Within PBE0, a neutral F interstitial in MgV2O2F6 [C2] (33-atom cell) (remark: doubtful) is found to have a calculated largest Eg near the Fermi energy of 1.600 eV. the BaGd2PdO5 (101) surface [P4/mbm, no. 127] (d_slab = 6.5 Å) was studied in DFT-HSE06, where its IP equals 4.79 eV. the RbPO3 (100) surface [P21/c, no. 14] (d_slab = 11.9 Å) was studied in DFT-HSE06, where its average nearest-neighbor distance equals 1.789 Å, its film thickness t from the outermost nuclear positions equals 10.21 Å and its shortest interatomic contact equals 1.474 Å. Within DFT-PBEsol, the (110) surface of VIr2Zn [P4/mmm] (5.9 Å film) is found to have a surface energy of 2.79 J/m^2. The (100) surface of ZrAg5 [C2/m] (13.1 Å film) was studied in DFT-PBEsol, where its surface energy equals 1.34 J/m^2. Within TASK, a freestanding sheet of ordered WSe0.5Te1.5 [P2/m, no. 10] (2 monolayers) is found to have an E_vac − E_CBM of 3.15 eV. Within DFT-r2SCAN, the Ca5Pd4Ag (110) surface [P4/mmm, no. 123] (d_slab = 9.9 Å) is found to have an E_vac − EF of 2.95 eV. Within optB88-vdW, L12 VRh3 is found to have a mean density of states in a window of roughly ±0.4 eV centred on EF of 0.793 states/eV per atom. Within SevenNet-0 (machine-learned potential), Y6Bi5Te [C2/m, no. 12] is found to have an E_form of -1.01 eV/atom. Within DFT-r2SCAN, Mo4MgAl19 [P1, no. 1] (pair in the close arrangement) is found to have a mean density of states in a window of roughly ±0.4 eV centred on EF of 0.212 states/eV per atom. Within DFT-HSE06, a neutral vacant Ni site (VNi) (12-fold site) in Ni5Si2 [Cccm, no. 66] (silicon-rich, 28 atoms/cell) (remark: doubtful: it includes the strain energy of another functional's geometry) is found to have a ΔEf of 0.56 eV. Within DFT (LDA), the ordered Ba0.5Sr0.5Al (110) surface [Cmcm, no. 63] (d_slab = 4.4 Å) is found to have a surface energy of 0.80 J/m^2. Fe-site Co (CoFe) in RuFeIr6 [P4/mmm, no. 123] (1/4 substitution) was studied in DFT-r2SCAN, where its substitution energy E_sub equals 0.48 eV. Within SevenNet-0 (machine-learned potential), the Zr3Al2O (001) surface [P4132, no. 213] (d_slab = 5.5 Å) is found to have a surface energy of 1.52 J/m^2. Within optB88-vdW, HfZrCTe [P-3m1, no. 164] is found to have a mean density of states in a window of roughly ±0.4 eV centred on EF of 0.264 states/eV per atom. Within PET-OMAD-S (machine-learned potential), the (110) surface of Ti3Ir [Fm-3m] (4.4 Å film) is found to have a surface energy of 1.96 J/m^2.